{"compound": "clean Ru(0001)", "system": "reaction Hf(OtBu)4 → Hf(OtBu)3* + OtBu* (Hf(OtBu)4 = tetrakis(tert-butoxo)hafnium) at a full inhibitor layer of bis(dimethylamino)dimethylsilane (bound by SiMe2(NMe2)2 → SiC6H17N2* + ½ H2; 1.9 per nm²), less one molecule per cell,, 1.57 nm² cell, gas at 10 Pa", "method": "transition-state theory on rev-vdW-DF2//r2SCAN+rVV10", "remark": "not checked against measurements; with estimated vibrations", "log10 of the rate constant of the reaction from the adsorbed state in s⁻¹ (250 °C)": -16.0}
{"compound": "amorphous SiO2 with 4.1×10¹⁴ OH/cm²", "system": "reaction MoF6 → MoF5* + F* at a full inhibitor layer of bis(dimethylamino)dimethylsilane (bound by SiMe2(NMe2)2 + H* → SiC4H12N* + C2H7N; 2.1 per nm²), less one molecule per cell,, 1.45 nm² cell, gas at 10 Pa", "method": "transition-state theory on rev-vdW-DF2//r2SCAN+rVV10", "remark": "not checked against measurements; its electronic state is in doubt; one patch of a glass that a learned potential made; the reference layer relaxed to a lower form; the slab has a lower form; with estimated vibrations", "log10 of the rate constant of the reaction from the adsorbed state in s⁻¹ (400 °C)": -1.5}
{"compound": "amorphous HfO2 with 6.7×10¹⁴ OH/cm²", "system": "reaction SiMe(NMe2)3 → SiMe(NMe2)2* + NMe2* (SiMe(NMe2)3 = tris(dimethylamino)(methyl)silane), 1.19 nm² cell, gas at 10 Pa", "method": "transition-state theory on ωB97M-V//r2SCAN+rVV10", "remark": "r2SCAN+rVV10 missed its lab check on sticking probabilities; one patch of a glass that a learned potential made; with estimated vibrations", "log10 of the rate constant of the reaction from the adsorbed state in s⁻¹ (250 °C)": -3.6}
{"compound": "amorphous Si3N4 surface with 4.3 NH2 nm⁻² and 4.3 NH nm⁻²", "system": "reaction [C2H3O2]* + Hf(OtBu)4 → OtBu* + [C2H3O2]Hf(OtBu)3 (Hf(OtBu)4 = tetrakis(tert-butoxo)hafnium) at a full inhibitor layer of acetic acid (bound by AcOH + NH2* → C2H3O2* + NH3; 4.3 per nm²), 1.16 nm² cell, gas at 10 Pa", "method": "transition-state theory on rev-vdW-DF2//r2SCAN+rVV10", "remark": "not checked against measurements; a higher saddle may lie on the way; crowded by its periodic images; from a constrained structure, not a true saddle; its edge-sharing tetrahedra may be unusually reactive; one patch of a glass that a learned potential made; the slab has a lower form; with estimated vibrations", "log10 of the rate constant of the reaction from the adsorbed state in s⁻¹ (250 °C)": -16.3}
{"compound": "amorphous Al2O3 with 7.2×10¹⁴ OH/cm²", "system": "reaction [C6H4N3]* + MoO2Cl2 → Cl* + [C6H4N3]MoO2Cl at a full inhibitor layer of benzotriazole (bound by benzotriazole + OH* → C6H4N3* + H2O; 3.6 per nm²), 1.11 nm² cell, gas at 10 Pa", "method": "transition-state theory on optB88-vdW//r2SCAN+rVV10", "remark": "not checked against measurements; from a constrained structure, not a true saddle; one patch of a glass that a learned potential made; the slab has a lower form; the top may be a constrained point on the way into the layer; with estimated vibrations", "log10 of the rate constant of the reaction from the adsorbed state in s⁻¹ (400 °C)": -4.0}
{"compound": "bare TiN(100)", "system": "reaction [C4H9S]* + Mo(NMe2)4 → NMe2* + [C4H9S]Mo(NMe2)3 (Mo(NMe2)4 = tetrakis(dimethylamido)molybdenum) at a full inhibitor layer of butanethiol (bound by BuSH → C4H9S* + ½ H2; 5.6 per nm²), 1.78 nm² cell, gas at 10 Pa", "method": "transition-state theory on optB88-vdW//r2SCAN+rVV10", "remark": "not checked against measurements; from a constrained structure, not a true saddle; its electronic state is in doubt; the reference layer relaxed to a lower form; with estimated vibrations", "log10 of the rate constant of the reaction from the adsorbed state in s⁻¹ (250 °C)": -63.7}
{"compound": "clean W(110)", "system": "reaction aniline → C6H6N* + H* (by C-H scission), 1.13 nm² cell, gas at 10 Pa", "method": "transition-state theory on rev-vdW-DF2//r2SCAN+rVV10", "remark": "this method missed its lab check on sticking probabilities; with estimated vibrations", "log10 of the rate constant of the reaction from the adsorbed state in s⁻¹ (250 °C)": 6.5}
{"compound": "amorphous TiO2 with 4.1×10¹⁴ OH/cm²", "system": "reaction [C4H10O3P]H* + Hf(NMe2)4 → [C4H10O3P]Hf(NMe2)3* + HNMe2 (Hf(NMe2)4 = tetrakis(dimethylamido)hafnium) at a full inhibitor layer of butylphosphonic acid (bound by BuPO3H2 + OH* → PC4H10O3* + H2O; 3.4 per nm²), 1.46 nm² cell, gas at 10 Pa", "method": "transition-state theory on rev-vdW-DF2//r2SCAN+rVV10", "remark": "not checked against measurements; from a constrained structure, not a true saddle; one patch of a glass that a learned potential made; with estimated vibrations", "log10 of the rate constant of the reaction from the adsorbed state in s⁻¹ (250 °C)": 9.7, "log10 of the reverse rate constant in s⁻¹ (250 °C)": 5.5, "log10 of the reaction probability per collision (250 °C)": -1.8}
{"compound": "clean Mo(110)", "system": "reaction MoCl5 → MoCl4* + Cl* at a full inhibitor layer of 1-octanethiol (bound by OctSH → C8H17S* + ½ H2; 5.9 per nm²), 1.54 nm² cell, gas at 10 Pa", "method": "transition-state theory on rev-vdW-DF2//r2SCAN+rVV10", "remark": "not checked against measurements; from a constrained structure, not a true saddle; the adsorbed precursor is ionized, so this holds only at about one per cell; the top may be a constrained point on the way into the layer; with estimated vibrations", "log10 of the rate constant of the reaction from the adsorbed state in s⁻¹ (400 °C)": -16.2}